Computed values

According to r2SCAN, Sr$_{3}$Ru$_{2}$O$_{9}$ (P-1) has an average electron effective mass of 14.00 m_0.
At the r2SCAN level, Ba$_{2}$SrAu (Cmcm) shows a Ba-site V$_{zz}$ of 2.84 ×10²¹ V/m², a quadrupole asymmetry parameter for barium of 0.41, an abs(C$_{Q}$) for Ba of 16.2 MHz, a highest pure quadrupole resonance frequency of barium of 8.32 MHz and a quadrupole asymmetry parameter for strontium of 0.52.
According to r²SCAN+U, MgFeP$_{4}$O$_{12}$ (C2/c) (at 600 K) has a median MFP of heat-carrying phonons of 4.5 nm and a median lifetime of the phonons responsible for heat conduction of 1.8 ps.
According to r²SCAN+rVV10, LiGa(111)/YNi$_{2}$(111) (remark: the work of separation and contact potential missed their lab checks) has a contact potential difference Φ(film) − Φ(substrate) of -0.34 eV.